ferroelectric t-PbTiO3(001) (P4mm) between (001)-oriented platinum plates with no voltage across them, 13 cation planes thick, ending in PbO, fcc Pt strained to fit the film, abrupt single-domain model / RPBE on r²SCAN+rVV10 geometries (remark: the same calculation in r2SCAN+rVV10 missed its lab check; includes any change in the interface's bonding) / change in the electron barrier on polarization switching (pointing away from the electrode minus toward it) 0.35 eV
wurtzite AlN(0001) thin-film capacitor with its top and bottom Cu(001) electrodes shorted together, monodomain ferroelectric 8 cation layers thick, fcc Cu constrained to its in-plane lattice, abrupt interfaces / PBEsol with a finer k-mesh on r²SCAN+rVV10 geometries (remark: the same calculation in r2SCAN+rVV10 missed its lab check; the electrode is strained by up to 6.4%; includes any change in the interface's bonding) / change in the electron barrier on polarization switching (pointing away from the electrode minus toward it) 0.80 eV
ferroelectric t-BaTiO3(001) (P4mm) between (001)-oriented platinum plates with no voltage across them, 17 cation planes thick, ending in BaO, at -3% biaxial strain, fcc Pt strained to fit the film, single domain / PBEsol with a finer k-mesh on r²SCAN+rVV10 geometries (remark: the same calculation in r2SCAN+rVV10 missed its lab check; an interface reacted; includes any change in the interface's bonding) / change in the electron barrier on polarization switching (pointing away from the electrode minus toward it) -0.33 eV
a shorted capacitor of polar (Pca21) Hf0.5Zr0.5O2 (001) between W(110) electrodes, 8 cation planes thick, ordered alloy, bcc W strained to fit the film, abrupt single-domain model, polarization counted from cubic fluorite, with 1 O added for each outermost cation at its top interface, at the bottom electrode / TASK on r²SCAN+rVV10 geometries (remark: the same calculation in r2SCAN+rVV10 missed its lab check; includes any change in the interface's bonding) / change in the electron barrier on polarization switching (pointing away from the electrode minus toward it) -0.48 eV
shorted thin-film capacitor of wurtzite-structured Al0.67Sc0.33N(0001) with Ti-terminated TiN(111) as top and bottom electrodes, single-domain film of 16 cation layers, zigzag-chain ordering of the minority cation, abrupt interfaces, rocksalt TiN coherently strained to the film / TASK on r²SCAN+rVV10 geometries (remark: the same calculation in r2SCAN+rVV10 missed its lab check; the electrode is strained by up to 5.6%; includes any change in the interface's bonding) / change in the electron barrier on polarization switching (pointing away from the electrode minus toward it) -1.22 eV
zero-bias MIM junction of FE HfO2(001) (Pca2_1) with Nb(110) on both sides, 8-cation-layer film, bcc-Nb strained to the film lattice, abrupt monodomain model, polarization referenced to the cubic fluorite phase / PBEsol with a finer k-mesh on r²SCAN+rVV10 geometries (remark: the same calculation in r2SCAN+rVV10 missed its lab check; includes any change in the interface's bonding) / change in the electron barrier on polarization switching (pointing away from the electrode minus toward it) -0.20 eV
IrO2/o-Hf0.5Zr0.5O2/IrO2 stack in short circuit ((001)-oriented Pca2_1 film, O-terminated (100) electrodes), 8 cation planes thick, ordered alloy, rutile IrO2 strained to fit the film, abrupt single-domain model, polarization counted from cubic fluorite / r²SCAN+rVV10 (remark: this method missed its lab check; includes any change in the interface's bonding) / change in the electron barrier on polarization switching (pointing away from the electrode minus toward it) 1.76 eV / change in the electron barrier on polarization switching (pointing away from the electrode minus toward it, scaled to a thick film) 3.55 eV / effective screening length 0.287 Å
zero-bias MIM junction of FE Hf0.5Zr0.5O2(001) (Pca2_1) with Mo(110) on both sides, 8 cation planes thick, ordered alloy, bcc Mo strained to fit the film, abrupt single-domain model, polarization counted from cubic fluorite, with Nb in place of all the outermost cations and 1/2 O added for each outermost cation at its top interface, at the bottom electrode / PBEsol on r²SCAN+rVV10 geometries (remark: the same calculation in r2SCAN+rVV10 missed its lab check; includes any change in the interface's bonding) / change in the electron barrier on polarization switching (pointing away from the electrode minus toward it) 0.20 eV
short-circuited TiN(001)/PbTiO3(001)/TiN(001) heterostructure with PbTiO3 in the tetragonal P4mm phase, 16 cation planes thick, ending in TiO2 below and PbO above, rock-salt TiN strained to fit the film, abrupt single-domain model, at the top electrode / RPBE on r²SCAN+rVV10 geometries (remark: the same calculation in r2SCAN+rVV10 missed its lab check; the electrode is strained by up to 8.1%; sensitive to the k-mesh; carriers spilled into the film in r2SCAN+rVV10, so barriers and fields reflect a pinned band edge, not the interface; includes any change in the interface's bonding) / change in the electron barrier on polarization switching (pointing away from the electrode minus toward it) 0.12 eV
tetragonal BaTiO3(001) film (space group P4mm) between two short-circuited SrO-terminated SrRuO3(001) electrodes, TiO2-terminated film of 17 cation planes under -0.6% biaxial strain, cubic perovskite SrRuO3 electrodes coherently strained to the film, sharp interfaces, monodomain / PBEsol with a finer k-mesh on r²SCAN+rVV10 geometries (remark: the same calculation in r2SCAN+rVV10 missed its lab check; sensitive to spin; a band edge may be pinned at the Fermi level; includes any change in the interface's bonding) / change in the electron barrier on polarization switching (pointing away from the electrode minus toward it) 0.80 eV
wurtzite AlN(0001) slab between two VN(110) contacts held at equal potential, single-domain film of 8 cation layers, sharp interfaces, rocksalt VN electrodes strained to the film lattice / spin-polarized r²SCAN+rVV10 on geometries relaxed without spin (remark: the same calculation in r2SCAN+rVV10 missed its lab check; the electrode is strained by up to 7.3%; an electrode reconstructed; includes any change in the interface's bonding) / change in the electron barrier on polarization switching (pointing away from the electrode minus toward it) 0.48 eV
wurtzite Al0.67Sc0.33N(0001) capacitor with N-terminated WN(0001) electrodes under short-circuit boundary conditions, abrupt-interface single-domain slab with 8 cation planes, minority cations forming ordered zigzag chains, film lattice imposed in plane on NiAs-type WN / RPBE on r²SCAN+rVV10 geometries (remark: the same calculation in r2SCAN+rVV10 missed its lab check; an electrode reconstructed; a band edge is near the Fermi level in r2SCAN+rVV10, so carriers may spill into the film; includes any change in the interface's bonding) / change in the electron barrier on polarization switching (pointing away from the electrode minus toward it) -0.35 eV